reaction Ru(EtCp)(dmpd)* → Ru(EtCp)* + dmpd* on Ru(0001) precovered with 0.6 dmpd per nm², 1.59 nm² cell, dmpd: 2,4-dimethylpentadienyl by harmonic transition-state theory on rev-vdW-DF2 (remark: this method missed its lab check on clean surfaces' barriers; the path may rise further; any barrier to entering the layer is left out; only an estimate, as no saddle converged; may be too fast, as any rise to the separated fragments isn't counted; further bonds break past the saddle) -> log10 γ (reaction probability per gas-phase collision with the surface, no blocking by the layer, 300 °C) -1.9
the reaction HCOOH* → HCOO* + H* on Mo(110) precovered with 10.7 F per nm², 1.12 nm² cell by harmonic transition-state theory on optB88-vdW//rev-vdW-DF2 (remark: the same calculation in rev-vdW-DF2 missed its lab check on clean surfaces' barriers; the layer has a lower arrangement that the search missed; the barrier may be too high, as the path starts above the reactants' lowest state; any barrier to entering the layer is left out) -> log10 γ (reaction probability per gas-phase collision with the surface, no blocking by the layer, 300 °C) 0.0